First-principles data

Cr3Ni (Pm-3n) | GGA-PBEsol | density of states within about 0.4 eV of the Fermi energy 1.378 states/eV per atom